{"formula": "Al2SbAs", "sg": "P-4m2", "case": "Sn on As's site, an ordered alloy", "xc": "DD-RSH-CAM", "remark": "this method missed its lab check on levels", "ZPL position for electron capture by a center of charge 0 [eV]": 1.03, "dFC (electron capture, initial charge state 0) [eV]": 0.23, "average vibrational quantum for electron capture by a centre of charge 0 [meV]": 33, "lower bound on the electron–phonon coupling strength (Huang–Rhys S) for electron capture at defect charge 0": 7.0, "classical barrier for nonradiative electron capture in the 0 charge state [eV]": 0.69, "photoluminescence peak energy for radiative recombination of a conduction-band electron with the defect in charge state 0 [eV]": 0.80}
{"formula": "zinc blende AlSb", "case": "point defect Pt(Al)", "xc": "DD-RSH-CAM", "ZPL position for electron capture by a center of charge 0 [eV]": 1.10, "dFC (electron capture, initial charge state 0) [eV]": 0.19, "average vibrational quantum for electron capture by a centre of charge 0 [meV]": 24, "lower bound on the electron–phonon coupling strength (Huang–Rhys S) for electron capture at defect charge 0": 8.1, "classical barrier for nonradiative electron capture in the 0 charge state [eV]": 1.05, "photoluminescence peak energy for radiative recombination of a conduction-band electron with the defect in charge state 0 [eV]": 0.90}
{"formula": "ZrSiO4", "sg": "I41/amd", "case": "interstitial W", "xc": "r²SCAN with HSE06 band edges", "remark": "a lower state may be missing; an unsure finite-size correction", "ZPL position for electron capture by a center of charge +3 [eV]": 3.41, "dFC (electron capture, initial charge state +3) [eV]": 0.87, "average vibrational quantum for electron capture by a centre of charge +3 [meV]": 77, "lower bound on the electron–phonon coupling strength (Huang–Rhys S) for electron capture at defect charge +3": 11.3, "classical barrier for nonradiative electron capture in the +3 charge state [eV]": 1.85, "emission bandwidth at room temperature for electron capture by a center of charge +3 [eV]": 0.64}
{"formula": "ordered Mg0.125Zn0.875Se", "sg": "F-43m", "case": "point defect Pd(i), alloy with ordered site occupancies", "xc": "r²SCAN with HSE06 band edges", "remark": "a lower state may be missing", "ZPL position for electron capture by a center of charge +1 [eV]": 1.73, "dFC (electron capture, initial charge state +1) [eV]": 0.50, "emission bandwidth at room temperature for electron capture by a center of charge +1 [eV]": 0.39}
{"formula": "ordered In0.25Al0.75As", "sg": "P-43m", "case": "point defect Li(Al), alloy with ordered site occupancies", "xc": "DD-RSH-CAM", "remark": "may be too deep; not converged with the cell's size", "ZPL position for electron capture by a center of charge -1 [eV]": 1.57, "dFC (electron capture, initial charge state -1) [eV]": 0.30, "average vibrational quantum for electron capture by a centre of charge -1 [meV]": 30, "lower bound on the electron–phonon coupling strength (Huang–Rhys S) for electron capture at defect charge -1": 10.0, "classical barrier for nonradiative electron capture in the -1 charge state [eV]": 1.33, "photoluminescence peak energy for radiative recombination of a conduction-band electron with the defect in charge state -1 [eV]": 1.27}
{"formula": "α-TeO2", "sg": "P41212", "case": "Mn on Te's site", "xc": "r²SCAN with HSE06 band edges", "remark": "this method missed its lab check on levels", "zero-phonon line for hole capture in charge state -2 [eV]": 2.37, "reorganization energy for hole capture by the q = -2 defect [eV]": 0.96, "classical activation energy for non-radiative capture of a hole by the defect with charge -2 [eV]": 0.52}
{"formula": "ScAl7N8", "sg": "Cm", "case": "Ir on Al's site, an ordered alloy, on the 2a site with 4 N neighbours at a mean 1.91 Å", "xc": "DD-RSH-CAM", "ZPL position for electron capture by a center of charge +1 [eV]": 3.12, "dFC (electron capture, initial charge state +1) [eV]": 0.80, "average vibrational quantum for electron capture by a centre of charge +1 [meV]": 80, "lower bound on the electron–phonon coupling strength (Huang–Rhys S) for electron capture at defect charge +1": 10.0, "classical barrier for nonradiative electron capture in the +1 charge state [eV]": 1.69, "photoluminescence peak energy for radiative recombination of a conduction-band electron with the defect in charge state +1 [eV]": 2.33}
{"formula": "zinc blende CdTe", "sg": "F-43m", "case": "point defect Rh(Cd)", "xc": "DD-RSH-CAM", "remark": "may be too deep", "zero-phonon line for hole capture in charge state -1 [eV]": 1.40, "reorganization energy for hole capture by the q = -1 defect [eV]": 0.25, "average phonon energy for hole capture in charge state -1 [meV]": 13, "Huang–Rhys factor S (lower bound, hole capture, q = -1)": 19.5, "classical activation energy for non-radiative capture of a hole by the defect with charge -1 [eV]": 1.29, "emission maximum assuming radiative hole capture by a center of charge -1 [eV]": 1.14}
{"formula": "sphalerite (ZnS)", "case": "point defect K(i)", "xc": "HSE06", "remark": "a lower state may be missing; this method missed its lab check on levels", "zero-phonon line for hole capture in charge state 0 [eV]": 3.04, "reorganization energy for hole capture by the q = 0 defect [eV]": 0.83, "average phonon energy for hole capture in charge state 0 [meV]": 24, "classical activation energy for non-radiative capture of a hole by the defect with charge 0 [eV]": 1.48, "emission maximum assuming radiative hole capture by a center of charge 0 [eV]": 2.21, "emission FWHM at room temperature for hole capture in charge state 0 [eV]": 0.50}
{"formula": "ordered Hf0.5Zr0.5O2", "sg": "P2_1", "case": "point defect Pt(Zr), alloy with ordered site occupancies", "xc": "DD-RSH-CAM", "remark": "a charge may not be stable", "zero-phonon line for hole capture in charge state -1 [eV]": 3.39, "reorganization energy for hole capture by the q = -1 defect [eV]": 1.72, "average phonon energy for hole capture in charge state -1 [meV]": 49, "Huang–Rhys factor S (lower bound, hole capture, q = -1)": 34.9, "classical activation energy for non-radiative capture of a hole by the defect with charge -1 [eV]": 0.40, "emission maximum assuming radiative hole capture by a center of charge -1 [eV]": 1.67}
{"formula": "Al4Sb3As", "sg": "P-43m", "case": "interstitial Ti, an ordered alloy", "xc": "r²SCAN+rVV10 with HSE06 band edges", "remark": "a lower state may be missing", "ZPL position for electron capture by a center of charge +2 [eV]": 1.05, "dFC (electron capture, initial charge state +2) [eV]": 0.10, "emission bandwidth at room temperature for electron capture by a center of charge +2 [eV]": 0.17}
{"formula": "Si2CN4", "sg": "Aea2", "case": "point defect Sn(C)", "xc": "HSE06", "ZPL position for electron capture by a center of charge 0 [eV]": 3.03, "dFC (electron capture, initial charge state 0) [eV]": 1.52, "average vibrational quantum for electron capture by a centre of charge 0 [meV]": 61, "lower bound on the electron–phonon coupling strength (Huang–Rhys S) for electron capture at defect charge 0": 25.0, "classical barrier for nonradiative electron capture in the 0 charge state [eV]": 0.37, "photoluminescence peak energy for radiative recombination of a conduction-band electron with the defect in charge state 0 [eV]": 1.51}
{"formula": "ordered Ga0.125Al0.875N", "sg": "Cm", "case": "point defect Nb(Al), ordered-alloy cell, site 4b, N coordination number 4, mean interatomic distance to these N atoms 1.89 Å", "xc": "HSE06", "zero-phonon line for hole capture in charge state +1 [eV]": 2.71, "reorganization energy for hole capture by the q = +1 defect [eV]": 0.79, "average phonon energy for hole capture in charge state +1 [meV]": 88, "Huang–Rhys factor S (lower bound, hole capture, q = +1)": 9.0, "classical activation energy for non-radiative capture of a hole by the defect with charge +1 [eV]": 1.16, "emission maximum assuming radiative hole capture by a center of charge +1 [eV]": 1.92}
{"formula": "Aurivillius-phase Ta2Bi2SrO9", "sg": "Cmc2_1", "case": "point defect W(Sr)", "xc": "r²SCAN with HSE06 band edges", "zero-phonon line for hole capture in charge state +3 [eV]": 2.63, "reorganization energy for hole capture by the q = +3 defect [eV]": 1.21, "average phonon energy for hole capture in charge state +3 [meV]": 54, "classical activation energy for non-radiative capture of a hole by the defect with charge +3 [eV]": 0.42, "emission FWHM at room temperature for hole capture in charge state +3 [eV]": 0.68}
{"formula": "zinc-blende AlP", "sg": "F-43m", "case": "Gd on Al's site", "xc": "HSE06", "remark": "a charge may not be stable", "ZPL position for electron capture by a center of charge +1 [eV]": 2.05, "dFC (electron capture, initial charge state +1) [eV]": 0.47, "average vibrational quantum for electron capture by a centre of charge +1 [meV]": 30, "classical barrier for nonradiative electron capture in the +1 charge state [eV]": 1.34, "photoluminescence peak energy for radiative recombination of a conduction-band electron with the defect in charge state +1 [eV]": 1.58, "emission bandwidth at room temperature for electron capture by a center of charge +1 [eV]": 0.39}
{"formula": "Al7BN8", "sg": "Cm", "case": "point defect Ir(Al), ordered-alloy cell, site 4b, N coordination number 4, mean interatomic distance to these N atoms 1.90 Å", "xc": "r²SCAN with HSE06 band edges", "ZPL position for electron capture by a center of charge +1 [eV]": 2.82, "dFC (electron capture, initial charge state +1) [eV]": 0.66, "average vibrational quantum for electron capture by a centre of charge +1 [meV]": 86, "lower bound on the electron–phonon coupling strength (Huang–Rhys S) for electron capture at defect charge +1": 7.6, "classical barrier for nonradiative electron capture in the +1 charge state [eV]": 1.78, "emission bandwidth at room temperature for electron capture by a center of charge +1 [eV]": 0.58}
{"formula": "bixbyite Sc2O3", "case": "point defect Mn(Sc), Wyckoff 8a site, 6-fold coordinated by O, mean neighbour distance 2.12 Å", "xc": "r²SCAN with HSE06 band edges", "remark": "this method missed its lab check on levels", "ZPL position for electron capture by a center of charge +1 [eV]": 3.03, "dFC (electron capture, initial charge state +1) [eV]": 1.34, "average vibrational quantum for electron capture by a centre of charge +1 [meV]": 68, "lower bound on the electron–phonon coupling strength (Huang–Rhys S) for electron capture at defect charge +1": 19.7, "classical barrier for nonradiative electron capture in the +1 charge state [eV]": 0.54, "emission bandwidth at room temperature for electron capture by a center of charge +1 [eV]": 0.76}
{"formula": "tetragonal TiBaO3", "case": "point defect Pt(Ba)", "xc": "r²SCAN with HSE06 band edges", "remark": "the perfect host is probably unstable at 0 K", "ZPL position for electron capture by a center of charge +1 [eV]": 1.91, "dFC (electron capture, initial charge state +1) [eV]": 0.99, "average vibrational quantum for electron capture by a centre of charge +1 [meV]": 67, "lower bound on the electron–phonon coupling strength (Huang–Rhys S) for electron capture at defect charge +1": 14.7, "classical barrier for nonradiative electron capture in the +1 charge state [eV]": 0.21, "emission bandwidth at room temperature for electron capture by a center of charge +1 [eV]": 0.65}
{"formula": "Al2MgO4 spinel", "sg": "Fd-3m", "case": "point defect Se(O)", "xc": "r²SCAN with HSE06 band edges", "ZPL position for electron capture by a center of charge +1 [eV]": 4.89, "dFC (electron capture, initial charge state +1) [eV]": 1.20, "average vibrational quantum for electron capture by a centre of charge +1 [meV]": 74, "lower bound on the electron–phonon coupling strength (Huang–Rhys S) for electron capture at defect charge +1": 16.2, "classical barrier for nonradiative electron capture in the +1 charge state [eV]": 2.81, "emission bandwidth at room temperature for electron capture by a center of charge +1 [eV]": 0.75}
{"formula": "ordered Mg0.5Zn0.5O", "sg": "Pmc2_1", "case": "point defect Mo(Mg), alloy with ordered site occupancies", "xc": "DD-RSH-CAM", "ZPL position for electron capture by a center of charge +3 [eV]": 3.53, "dFC (electron capture, initial charge state +3) [eV]": 1.37, "average vibrational quantum for electron capture by a centre of charge +3 [meV]": 91, "lower bound on the electron–phonon coupling strength (Huang–Rhys S) for electron capture at defect charge +3": 15.1, "classical barrier for nonradiative electron capture in the +3 charge state [eV]": 0.85, "photoluminescence peak energy for radiative recombination of a conduction-band electron with the defect in charge state +3 [eV]": 2.16}
{"formula": "stibnite (Sb2S3)", "case": "point defect C(S), Wyckoff position 4c, coordinated by 3 Sb at an average distance of 2.72 Å", "xc": "r²SCAN+rVV10 with HSE06 band edges", "remark": "an unsure finite-size correction", "zero-phonon line for hole capture in charge state +5 [eV]": 0.98, "reorganization energy for hole capture by the q = +5 defect [eV]": 0.54, "classical activation energy for non-radiative capture of a hole by the defect with charge +5 [eV]": 0.09}
{"formula": "TiZrPb2O6", "sg": "R3m", "case": "point defect Au(i)", "xc": "r²SCAN with HSE06 band edges", "remark": "a lower state may be missing", "ZPL position for electron capture by a center of charge +3 [eV]": 2.17, "dFC (electron capture, initial charge state +3) [eV]": 1.19, "emission bandwidth at room temperature for electron capture by a center of charge +3 [eV]": 0.72}
{"formula": "ordered Ga0.75Al0.25P", "sg": "P-43m", "case": "point defect Mn(Al), alloy with ordered site occupancies", "xc": "HSE06", "remark": "this method missed its lab check on levels", "ZPL position for electron capture by a center of charge 0 [eV]": 1.86, "dFC (electron capture, initial charge state 0) [eV]": 0.21, "average vibrational quantum for electron capture by a centre of charge 0 [meV]": 32, "lower bound on the electron–phonon coupling strength (Huang–Rhys S) for electron capture at defect charge 0": 6.7, "classical barrier for nonradiative electron capture in the 0 charge state [eV]": 3.19, "photoluminescence peak energy for radiative recombination of a conduction-band electron with the defect in charge state 0 [eV]": 1.65}
{"formula": "ordered In0.75Al0.25As", "sg": "P-43m", "case": "point defect Nb(In), alloy with ordered site occupancies", "xc": "r²SCAN+rVV10 with HSE06 band edges", "zero-phonon line for hole capture in charge state 0 [eV]": 0.60, "reorganization energy for hole capture by the q = 0 defect [eV]": 0.11, "emission FWHM at room temperature for hole capture in charge state 0 [eV]": 0.18}